Relaxed structures from a DFT study of these cases:
- an O vacancy with added 2 H near the interface of orthorhombic Hf0.5Zr0.5O2(100) on amorphous SiO2
- an O vacancy near the interface of orthorhombic Hf0.5Zr0.5O2(100) on amorphous SiO2

They can include metastable forms and reference structures, such as a clean host or a free molecule. Learned potentials proposed many of the starting structures, and made any amorphous part.

A periodic cell (H2Hf25O173Si37Zr25, charge +2), relaxed in r2SCAN:
262
Lattice="11.3069 0 0 0.0483 11.343 0 0 0 25.8547" pbc="T T T"
O 11.201 10.287 0.022
O 6.743 1.073 0.112
O 2.88 6.023 0.1
O 9.312 1.86 0.242
O 4.952 7.676 0.235
O 0.36 6.781 0.274
O 7.276 8.854 0.292
O 2.465 10.94 0.348
O 4.895 4.125 0.381
Zr 2.442 1.849 0.92
Zr 9.123 4.103 0.906
Hf 1.108 4.977 0.909
Hf 3.558 9.3 1.023
Zr 11.293 8.604 1.154
Hf 5.925 2.771 1.313
Zr 4.636 5.849 1.256
Zr 6.832 10.721 1.251
Hf 10.471 0.609 1.413
Hf 8.239 7.385 1.382
O 8.798 10.734 1.744
O 4.265 1.595 1.778
O 10.927 3.685 1.808
O 6.589 6.195 1.842
O 1.861 8.452 1.864
O 7.684 3.321 2.4
O 2.035 3.399 2.439
O 5.333 10.088 2.403
O 0.933 1.085 2.456
O 9.917 7.923 2.538
O 3.192 5.582 2.624
O 8.894 5.598 2.575
O 6.498 1.025 2.726
O 4.157 7.921 2.658
O 11.04 10.227 2.679
O 0.695 6.131 2.923
O 5.283 4.02 2.994
O 7.494 8.636 2.997
O 3.011 10.73 3.037
O 9.782 1.623 3.095
Zr 4.6 0.511 3.601
Zr 0.261 2.847 3.59
Zr 7.045 5.111 3.616
Zr 2.413 7.326 3.587
Zr 9.258 9.693 3.695
Hf 5.646 8.588 3.947
Hf 7.949 1.813 3.994
Hf 3.426 4.071 3.986
Hf 10.297 6.294 3.987
Hf 1.253 10.882 3.966
O 3.486 1.979 4.468
O 10.327 4.236 4.518
O 5.806 6.523 4.469
O 1.251 8.787 4.514
O 8.088 11.1 4.532
O 0.497 1.276 5.031
O 5.055 10.333 5.035
O 7.292 3.55 5.051
O 2.747 5.805 5.105
O 9.568 8.081 5.051
O 1.668 3.55 5.235
O 8.452 5.828 5.217
O 6.161 1.294 5.328
O 3.931 8.079 5.284
O 10.7 10.372 5.273
O 4.677 4.247 5.714
O 0.175 6.514 5.718
O 6.951 8.811 5.694
O 2.458 11.073 5.739
O 9.159 2.013 5.763
Zr 0.064 8.614 6.248
Zr 2.295 1.792 6.272
Zr 9.092 4.083 6.271
Zr 4.565 6.332 6.259
Zr 6.834 10.886 6.271
Hf 10.354 0.622 6.583
Hf 5.85 2.874 6.645
Hf 1.354 5.126 6.634
Hf 8.116 7.42 6.569
Hf 3.637 9.667 6.613
O 6.415 6.245 7.121
O 4.118 1.752 7.22
O 10.931 3.975 7.185
O 1.891 8.586 7.199
O 8.664 10.832 7.191
O 0.797 1.118 7.608
O 7.607 3.437 7.728
O 3.125 5.646 7.693
O 9.863 7.961 7.661
O 5.381 10.232 7.673
O 11.022 10.194 7.835
O 8.771 5.684 7.851
O 4.245 7.98 7.908
O 6.516 1.153 7.989
O 1.966 3.379 7.954
O 0.732 6.287 8.341
O 9.746 1.748 8.441
O 5.229 3.965 8.421
O 7.492 8.559 8.36
O 3.043 10.826 8.414
Zr 0.133 2.885 8.926
Zr 6.923 5.245 8.901
Zr 2.481 7.404 8.89
Zr 9.18 9.741 8.873
Zr 4.723 0.635 8.963
Hf 1.184 10.791 9.109
Hf 10.191 6.427 9.178
Hf 7.909 1.952 9.335
Hf 3.419 4.022 9.316
Hf 5.681 8.702 9.296
O 5.663 6.622 9.714
O 1.267 8.791 9.797
O 10.327 4.383 9.865
O 8.274 11.294 10.011
O 0.607 1.164 10.125
O 3.509 1.948 10.058
O 2.693 5.768 10.263
O 9.607 8.165 10.285
O 5.126 10.453 10.28
O 7.282 3.73 10.425
O 8.389 6.005 10.421
O 10.689 10.378 10.366
O 6.179 1.472 10.641
O 1.552 3.479 10.65
O 3.822 8.172 10.645
O 4.656 4.298 11.023
O 0.039 6.576 11.007
O 7.008 8.982 10.965
O 9.136 2.237 11.15
O 2.337 10.868 11.29
Zr 11.342 8.685 11.449
Zr 2.059 1.553 11.477
Zr 9.016 4.315 11.525
Zr 4.432 6.353 11.473
Hf 9.932 0.435 11.661
Zr 6.735 10.989 11.659
Hf 1.153 5.181 11.828
Hf 8.195 7.576 11.877
Hf 5.954 3.1 12.074
O 6.346 6.394 12.196
Hf 3.395 9.475 12.357
O 10.814 3.989 12.569
O 1.777 8.144 12.603
O 8.428 11.146 12.632
O 0.198 1.493 12.672
O 2.892 5.867 12.866
O 9.844 8.222 12.931
O 10.948 10.343 12.905
O 8.76 5.847 13.031
O 5.021 10.524 13.085
O 6.043 1.339 13.159
O 4.573 7.763 13.248
O 3.409 1.362 13.311
O 7.466 3.837 13.259
O 1.772 3.299 13.403
Si 0.13 2.856 13.534
O 4.539 3.63 13.501
O 7.223 8.335 13.547
Si 6.076 7.246 13.625
O 0.639 6.009 13.667
Si 1.942 6.909 13.765
Si 4.812 0.584 13.89
Si 3.248 2.905 14.036
Si 10.266 9.37 14.035
Si 7.827 5.175 14.212
O 2.672 10.002 14.193
O 6.492 6.042 14.66
O 10.712 2.711 14.927
O 0.246 8.882 14.869
O 9.125 9.714 15.117
O 2.385 7.598 15.166
Si 1.803 9.162 15.262
O 4.773 0.738 15.493
O 8.708 5 15.549
O 3.08 2.672 15.599
O 0.044 0.503 16.086
Si 10.885 2.036 16.44
O 9.347 7.429 16.416
Si 4.282 1.992 16.465
O 5.458 3.09 16.582
Si 9.103 9.024 16.61
O 11.069 5.391 16.7
Si 9.521 5.848 16.702
O 1.675 9.841 16.733
H 2.489 5.986 17
O 0.747 2.957 17.098
O 2.356 5.04 17.116
Si 0.345 10.678 17.209
O 7.676 9.258 17.363
O 10.358 9.703 17.401
O 7.879 2.905 17.485
Si 0.876 4.52 17.497
Si 6.412 3.447 17.848
O 3.767 1.569 17.93
Si 9.158 2.094 18.056
O 6.458 5.035 18.162
O 9.004 5.484 18.192
O 8.618 0.631 18.536
O 0.484 0.225 18.551
Si 7.11 8.89 18.864
Si 7.638 5.773 19.023
O 5.811 2.649 19.127
O 0.623 4.563 19.117
O 7.513 7.359 19.12
O 5.511 8.955 19.203
Si 4.419 1.865 19.407
O 9.784 2.724 19.41
H 10.41 3.46 19.42
O 1.423 6.979 19.651
O 0.921 9.519 19.889
O 7.819 9.896 19.901
Si 8.641 11.277 20.005
O 4.729 0.466 20.12
Si 0.342 11 20.063
Si 1.218 5.502 20.291
O 3.49 2.681 20.456
O 7.662 5.162 20.51
O 10.12 10.928 20.509
Si 1.666 8.294 20.569
O 3.234 8.646 20.608
Si 4.837 8.746 20.681
O 2.65 5.059 20.863
O 1.078 0.549 21.129
O 7.944 0.92 21.091
O 5.179 4.504 21.169
Si 3.688 3.981 21.432
O 5.413 7.41 21.385
O 0.215 5.58 21.563
Si 4.761 0.127 21.713
Si 6.693 4.661 21.705
O 5.236 9.923 21.723
O 0.957 8.042 22.013
O 7.273 3.257 22.213
Si 7.288 1.66 22.339
O 3.333 0.328 22.392
O 5.787 1.087 22.508
Si 1.782 0.682 22.561
Si 0.444 6.677 22.75
O 6.596 5.726 22.93
Si 5.581 6.99 22.939
O 3.497 3.759 23.039
O 1.54 2.173 23.14
O 4.156 6.706 23.643
O 10.409 6.752 23.643
O 8.128 1.381 23.713
O 1.651 6.296 23.746
O 1.242 10.966 23.654
O 6.27 8.197 23.793
Si 2.63 2.905 24.12
Si 2.854 6.971 24.606
O 3.412 1.787 24.978
O 2.684 8.495 25.136
Si 7.946 1.893 25.212
Si 10.205 6.438 25.233
Si 1.149 11.121 25.239
Si 5.911 8.687 25.264
O 1.922 3.606 25.469
O 10.704 4.791 25.497
O 7.461 3.397 25.593
O 5.23 10.115 25.623
O 0.613 1.246 25.776
O 8.658 5.891 25.805
O 9.691 7.982 25.831

A periodic cell (H2Hf25O173Si37Zr25, charge +1, net moment 1 μB), relaxed in r2SCAN:
262
Lattice="11.3069 0 0 0.0483 11.343 0 0 0 25.8547" pbc="T T T"
O 11.19 10.291 0.023
O 6.73 1.083 0.144
O 2.878 6.029 0.13
O 4.943 7.676 0.222
O 9.305 1.882 0.261
O 0.349 6.795 0.301
O 7.263 8.855 0.263
O 4.877 4.125 0.389
O 2.45 10.941 0.352
Zr 2.43 1.853 0.933
Zr 9.12 4.127 0.923
Hf 1.101 4.99 0.936
Hf 3.551 9.313 1.045
Zr 11.293 8.619 1.171
Hf 5.911 2.784 1.34
Zr 4.64 5.855 1.267
Zr 6.832 10.714 1.263
Hf 10.466 0.617 1.421
Hf 8.232 7.402 1.387
O 8.799 10.738 1.737
O 4.258 1.594 1.772
O 10.922 3.691 1.811
O 6.594 6.197 1.84
O 1.86 8.453 1.871
O 7.689 3.322 2.413
O 2.03 3.406 2.434
O 5.331 10.085 2.406
O 0.939 1.087 2.453
O 9.917 7.928 2.548
O 3.196 5.583 2.629
O 8.896 5.609 2.568
O 6.491 1.024 2.731
O 4.161 7.918 2.654
O 11.039 10.236 2.681
O 0.7 6.126 2.924
O 5.287 4.027 2.994
O 7.491 8.655 2.979
O 3.014 10.72 3.017
O 9.786 1.621 3.097
Zr 4.603 0.506 3.608
Zr 0.263 2.849 3.598
Zr 7.056 5.114 3.626
Zr 2.421 7.327 3.599
Zr 9.267 9.695 3.709
Hf 7.951 1.813 4.001
Hf 3.425 4.074 3.989
Hf 10.302 6.299 3.995
Hf 5.649 8.587 3.954
Hf 1.262 10.881 3.97
O 3.487 1.979 4.443
O 10.325 4.237 4.503
O 5.814 6.524 4.458
O 1.251 8.788 4.503
O 8.092 11.098 4.524
O 0.505 1.274 5.025
O 7.296 3.552 5.049
O 5.062 10.332 5.035
O 2.752 5.805 5.099
O 9.571 8.086 5.053
O 1.671 3.551 5.21
O 8.461 5.83 5.208
O 6.176 1.29 5.315
O 3.938 8.074 5.272
O 10.713 10.371 5.272
O 4.68 4.242 5.702
O 0.18 6.516 5.709
O 6.959 8.807 5.682
O 2.47 11.065 5.72
O 9.166 2.006 5.751
Zr 2.311 1.796 6.266
Zr 9.104 4.078 6.274
Zr 4.571 6.328 6.265
Zr 0.077 8.616 6.257
Zr 6.844 10.888 6.278
Hf 10.366 0.621 6.591
Hf 5.858 2.867 6.641
Hf 1.365 5.122 6.63
Hf 8.125 7.421 6.572
Hf 3.646 9.664 6.614
O 6.428 6.237 7.103
O 4.145 1.72 7.163
O 10.942 3.967 7.156
O 1.912 8.551 7.168
O 8.682 10.811 7.173
O 0.824 1.113 7.596
O 7.623 3.43 7.717
O 3.135 5.649 7.672
O 9.883 7.953 7.654
O 5.404 10.211 7.668
O 8.78 5.682 7.831
O 11.047 10.197 7.84
O 1.992 3.378 7.893
O 4.268 7.968 7.893
O 6.53 1.149 7.97
O 0.746 6.266 8.33
O 9.747 1.733 8.41
O 5.241 3.962 8.396
O 7.512 8.547 8.351
O 3.055 10.789 8.387
Zr 0.168 2.863 8.915
Zr 6.939 5.228 8.887
Zr 2.503 7.39 8.877
Zr 9.204 9.732 8.873
Zr 4.727 0.621 8.959
Hf 1.212 10.807 9.138
Hf 10.206 6.409 9.167
Hf 7.927 1.932 9.325
Hf 3.431 3.965 9.315
Hf 5.699 8.698 9.293
O 5.693 6.614 9.692
O 10.301 4.361 9.817
O 1.275 8.77 9.765
O 3.498 1.93 9.896
O 8.272 11.274 9.976
O 0.558 1.165 10.106
O 2.731 5.756 10.244
O 9.631 8.149 10.276
O 5.133 10.436 10.296
O 7.296 3.714 10.407
O 8.402 5.997 10.403
O 10.704 10.348 10.366
O 1.523 3.502 10.54
O 6.186 1.456 10.644
O 3.851 8.153 10.617
O 4.691 4.281 11.012
O 0.064 6.554 10.98
O 7.029 8.965 10.959
O 9.142 2.213 11.137
O 2.37 10.81 11.243
Zr 4.478 6.337 11.445
Zr 0.079 8.663 11.436
Zr 2.086 1.551 11.51
Zr 9.034 4.297 11.493
Hf 9.998 0.431 11.647
Zr 6.763 10.979 11.663
Hf 1.214 5.164 11.761
Hf 8.233 7.567 11.863
Hf 5.973 3.077 12.067
O 6.391 6.378 12.176
Hf 3.438 9.476 12.317
O 10.845 3.987 12.51
O 1.826 8.107 12.574
O 8.476 11.117 12.598
O 0.191 1.476 12.692
O 2.951 5.825 12.83
O 9.889 8.199 12.928
O 11.001 10.319 12.901
O 8.796 5.834 13.004
O 5.064 10.509 13.115
O 6.091 1.319 13.172
O 1.839 3.293 13.247
O 7.503 3.823 13.249
O 4.613 7.739 13.22
O 3.448 1.308 13.328
Si 0.209 2.881 13.457
O 4.606 3.605 13.537
O 7.263 8.317 13.541
O 0.694 5.964 13.629
Si 6.111 7.23 13.602
Si 1.997 6.86 13.717
Si 4.854 0.579 13.913
Si 3.275 2.876 13.953
Si 10.326 9.342 14.028
Si 7.863 5.169 14.184
O 2.724 9.951 14.179
O 6.523 6.027 14.64
O 10.996 2.796 14.932
O 0.304 8.85 14.869
O 2.443 7.52 15.129
O 9.191 9.691 15.121
Si 1.879 9.082 15.233
O 4.788 0.826 15.515
O 2.953 2.655 15.507
O 8.752 5.036 15.523
O 0.448 0.481 16.023
Si 11.151 1.958 16.319
Si 4.158 2.063 16.434
O 9.449 7.452 16.487
O 5.202 3.289 16.566
Si 9.21 9.055 16.637
Si 9.529 5.849 16.718
O 1.805 9.689 16.739
O 11.055 5.336 16.772
O 9.679 1.706 16.879
H 2.445 5.885 16.929
O 2.329 4.974 17.214
Si 0.555 10.649 17.17
O 0.717 2.893 17.283
O 7.607 3.08 17.447
O 7.804 9.287 17.444
O 10.47 9.808 17.361
Si 0.839 4.475 17.606
Si 6.16 3.658 17.813
O 3.659 1.622 17.905
Si 8.711 2.116 18.096
O 6.297 5.237 18.138
O 8.902 5.489 18.164
O 0.777 0.141 18.528
O 7.998 0.767 18.642
Si 7.146 8.92 18.909
Si 7.561 5.818 19.006
O 5.603 2.858 19.104
H 9.46 2.78 19.172
O 0.591 4.569 19.205
O 7.524 7.396 19.219
O 5.53 9.014 19.173
Si 4.281 1.971 19.385
O 1.346 7.029 19.683
Si 8.414 0.017 20.013
O 7.828 9.884 20.012
Si 0.306 11.055 20.002
O 4.705 0.604 20.108
O 0.638 9.495 20.071
O 10.046 11.275 20.13
Si 1.159 5.55 20.333
O 7.568 5.099 20.447
O 3.333 2.748 20.451
O 3.149 8.808 20.451
Si 1.604 8.343 20.595
Si 4.759 8.83 20.612
O 2.603 5.16 20.927
O 0.954 0.573 21.153
O 7.92 0.914 21.237
O 5.096 4.511 21.201
O 5.256 7.481 21.355
Si 3.594 4.022 21.455
O 0.162 5.631 21.609
Si 4.694 0.207 21.689
Si 6.619 4.682 21.69
O 5.164 10.002 21.659
O 1.083 8.029 22.104
O 3.252 0.386 22.334
O 7.203 3.295 22.25
Si 7.208 1.702 22.418
O 5.704 1.132 22.547
Si 1.702 0.713 22.559
Si 0.459 6.691 22.805
O 6.559 5.817 22.85
Si 5.505 7.051 22.898
O 3.425 3.766 23.055
O 1.458 2.196 23.153
O 4.116 6.709 23.639
O 10.412 6.812 23.674
O 1.216 10.976 23.658
O 8.076 1.42 23.761
O 1.627 6.246 23.817
O 6.192 8.259 23.752
Si 2.566 2.907 24.134
Si 2.837 6.969 24.635
O 3.355 1.773 24.959
O 2.665 8.497 25.146
Si 1.137 11.127 25.246
Si 7.926 1.916 25.264
Si 10.199 6.461 25.255
Si 5.886 8.703 25.254
O 1.897 3.609 25.492
O 10.696 4.811 25.508
O 7.441 3.42 25.628
O 5.212 10.129 25.635
O 0.597 1.251 25.779
O 8.649 5.911 25.803
O 9.685 8.003 25.852

A periodic cell (H2Hf25O173Si37Zr25, charge +4), relaxed in r2SCAN:
262
Lattice="11.3069 0 0 0.0483 11.343 0 0 0 25.8547" pbc="T T T"
O 2.886 6.043 0.038
O 6.77 1.081 0.072
O 9.34 1.891 0.225
O 0.381 6.798 0.229
O 4.936 7.692 0.164
O 7.276 8.862 0.247
O 4.881 4.128 0.37
O 2.487 10.97 0.358
Zr 2.454 1.864 0.916
Zr 9.145 4.13 0.917
Hf 1.12 5.011 0.924
Zr 11.331 8.611 1.132
Hf 3.579 9.349 1.068
Zr 4.648 5.877 1.217
Zr 6.868 10.737 1.234
Hf 5.937 2.795 1.313
Hf 10.495 0.623 1.395
Hf 8.252 7.406 1.366
O 4.287 1.589 1.727
O 8.834 10.747 1.706
O 10.959 3.706 1.794
O 6.596 6.211 1.823
O 1.892 8.449 1.861
O 0.975 1.095 2.424
O 7.717 3.33 2.391
O 2.066 3.409 2.419
O 5.366 10.09 2.375
O 9.953 7.931 2.513
O 3.218 5.587 2.594
O 8.918 5.62 2.555
O 4.199 7.917 2.631
O 11.079 10.24 2.646
O 6.524 1.038 2.691
O 0.729 6.135 2.894
O 5.317 4.011 2.986
O 7.531 8.656 2.961
O 3.05 10.709 2.991
O 9.824 1.634 3.069
Zr 4.642 0.515 3.579
Zr 0.304 2.853 3.576
Zr 7.079 5.118 3.607
Zr 2.46 7.329 3.583
Zr 9.308 9.699 3.673
Hf 5.689 8.59 3.926
Hf 1.292 10.884 3.942
Hf 7.986 1.824 3.975
Hf 3.462 4.078 3.973
Hf 10.334 6.307 3.974
O 3.518 1.982 4.422
O 10.371 4.243 4.485
O 5.845 6.525 4.462
O 1.288 8.79 4.488
O 8.124 11.107 4.481
O 0.551 1.282 5.012
O 7.338 3.559 5.036
O 9.618 8.091 5.027
O 5.101 10.338 4.993
O 2.795 5.812 5.107
O 1.714 3.561 5.216
O 8.502 5.834 5.188
O 3.975 8.082 5.249
O 10.753 10.384 5.241
O 6.207 1.303 5.286
O 9.211 2.01 5.734
O 4.708 4.247 5.707
O 0.215 6.505 5.716
O 6.999 8.811 5.656
O 2.502 11.07 5.705
Zr 2.343 1.799 6.249
Zr 9.171 4.074 6.238
Zr 4.611 6.335 6.25
Zr 0.111 8.627 6.225
Zr 6.902 10.897 6.229
Hf 8.161 7.423 6.537
Hf 10.424 0.634 6.575
Hf 5.893 2.875 6.621
Hf 1.401 5.122 6.639
Hf 3.686 9.674 6.57
O 6.468 6.223 7.102
O 1.96 8.543 7.15
O 8.734 10.832 7.136
O 4.18 1.715 7.154
O 11.008 3.948 7.155
O 0.882 1.114 7.611
O 9.923 7.95 7.624
O 5.435 10.242 7.604
O 7.675 3.423 7.698
O 3.179 5.653 7.751
O 8.826 5.676 7.8
O 11.094 10.202 7.806
O 6.594 1.153 7.932
O 2.053 3.369 7.931
O 4.323 7.976 7.859
O 7.562 8.584 8.314
O 9.834 1.709 8.428
O 5.272 3.923 8.438
O 0.798 6.241 8.392
O 3.108 10.786 8.41
Zr 7.015 5.164 8.836
Zr 2.537 7.434 8.848
Zr 9.258 9.754 8.837
Zr 4.802 0.652 8.901
Zr 0.243 2.871 8.952
Hf 10.217 6.42 9.122
Hf 1.25 10.793 9.119
Hf 5.749 8.758 9.205
Hf 7.999 1.911 9.295
Hf 3.408 4.019 9.37
O 5.789 6.633 9.649
O 10.31 4.341 9.744
O 1.21 8.732 9.678
O 8.295 11.257 9.944
O 3.589 1.94 10.024
O 0.702 1.158 10.158
O 9.639 8.17 10.238
O 5.287 10.49 10.175
O 7.389 3.692 10.404
O 2.778 5.843 10.428
O 8.429 5.987 10.375
O 10.741 10.383 10.364
O 3.94 8.219 10.55
O 6.269 1.456 10.586
O 1.644 3.571 10.626
O 7.013 8.904 10.969
O 9.28 2.225 11.138
O 4.727 4.299 11.062
O 11.139 6.48 11.088
Zr 4.671 6.382 11.255
O 2.291 10.691 11.289
Zr 9.163 4.307 11.442
Zr 0.103 8.648 11.404
Zr 2.26 1.491 11.51
Zr 6.806 10.938 11.619
Hf 10.105 0.456 11.661
Hf 8.233 7.544 11.823
Hf 6.059 2.999 12.012
Hf 1.28 5.587 11.959
O 6.492 6.28 12.169
O 1.785 7.752 12.203
Hf 3.302 9.241 12.378
O 11.025 4.148 12.473
O 8.57 11.096 12.538
O 0.362 1.575 12.701
O 9.841 8.251 12.894
O 8.853 5.809 13.033
O 5.003 10.312 13.046
O 11.111 10.327 12.964
O 3.429 1.069 13.102
O 6.094 1.157 13.059
O 4.54 7.454 13.149
O 7.596 3.724 13.234
Si 0.481 3.041 13.325
O 2.092 3.429 13.262
O 4.785 3.422 13.517
Si 6.084 7.109 13.577
O 7.206 8.227 13.576
Si 4.78 0.456 13.735
O 1.05 5.789 13.992
Si 10.286 9.365 13.981
Si 7.833 5.107 14.093
Si 3.432 3.637 14.281
O 2.587 9.406 14.262
O 6.481 5.898 14.616
O 11.204 3 14.833
O 3.384 5.164 14.822
O 0.083 8.695 14.977
O 9.128 9.894 15.009
Si 1.968 5.802 15.303
O 4.816 0.65 15.384
Si 1.661 8.767 15.389
O 3.162 2.642 15.539
O 8.651 5.057 15.549
Si 10.714 1.975 15.907
O 2.115 7.292 15.914
O 0.236 0.625 16.09
O 9.126 1.66 16.08
Si 4.348 1.889 16.325
O 8.991 7.681 16.434
O 1.555 4.693 16.52
Si 8.908 9.311 16.495
O 5.573 2.99 16.556
Si 9.21 6.132 16.601
O 1.559 9.759 16.736
O 10.708 5.755 16.976
Si 0.3 10.66 17.076
O 10.644 2.997 17.342
O 7.496 9.62 17.252
O 10.175 9.974 17.359
Si 0.309 4.553 17.499
Si 8.984 2.228 17.588
O 3.795 1.543 17.841
O 7.892 3.363 17.817
Si 6.226 3.617 17.88
H 8.526 4.686 18.115
O 8.581 5.69 18.148
O 6.116 5.22 18.16
H 1.345 0.798 18.498
O 0.557 0.227 18.551
O 8.934 1.086 18.657
Si 6.913 9.229 18.742
O 7.325 7.666 18.967
O 5.745 2.739 19.125
O 0.553 4.482 19.073
Si 7.179 6.095 19.057
O 5.349 9.185 19.161
Si 4.374 1.885 19.346
O 1.334 6.924 19.576
O 7.651 10.3 19.704
O 0.809 9.444 19.762
Si 8.597 0.177 19.995
O 4.751 0.52 20.076
Si 0.308 10.885 20.157
O 3.394 2.689 20.349
Si 1.129 5.465 20.259
O 10.062 10.905 20.414
O 7.41 5.414 20.467
Si 1.58 8.23 20.5
O 3.124 8.675 20.546
Si 4.721 8.845 20.65
O 2.569 5.031 20.779
O 1.071 0.47 21.127
O 8.078 1.185 21.088
O 5.074 4.506 21.131
O 5.368 7.51 21.297
Si 3.588 3.962 21.395
O 0.143 5.563 21.53
Si 4.76 0.22 21.687
Si 6.546 4.774 21.718
O 5.127 9.993 21.712
O 0.831 8.035 21.916
O 7.261 3.414 22.147
O 3.336 0.502 22.318
O 5.841 1.162 22.415
Si 7.307 1.824 22.351
Si 1.779 0.72 22.591
Si 0.376 6.673 22.73
O 6.452 5.83 22.919
Si 5.484 7.133 22.898
O 3.408 3.755 22.985
O 1.444 2.212 23.088
O 4.045 6.861 23.534
O 10.349 6.743 23.614
O 1.301 10.961 23.643
O 8.146 1.522 23.689
O 1.614 6.356 23.689
O 6.211 8.319 23.725
Si 2.547 2.922 24.109
Si 2.793 7.048 24.598
O 3.339 1.771 24.893
O 2.617 8.556 25.143
Si 7.964 1.94 25.23
Si 10.199 6.449 25.229
Si 5.898 8.734 25.244
Si 1.183 11.119 25.244
O 1.902 3.63 25.453
O 10.712 4.812 25.489
O 7.462 3.433 25.603
O 5.224 10.155 25.619
O 0.628 1.25 25.74
O 8.658 5.904 25.789
O 9.705 7.994 25.813
O 11.225 10.285 25.841
